Calculated properties

Crystal	System	Functional	Remark	⁶⁷Zn NQCC (C_Q) [MHz]
amorphous In-Zn oxide (In:Zn = 1:2)	Zn atom (bonded to 4 O; to 5 O without the defect; 2.98 Å from the defect) at interstitial H (charge +1; as a hydroxyl; nearest metals Zn at 2.3 Å, In at 2.7 Å, Zn at 2.8 Å, In at 2.9 Å and Zn at 3.0 Å)	HSE06 on r2SCAN geometries	such values missed their lab check; a learned potential made the glass; includes a lasting rearrangement of the glass	13.1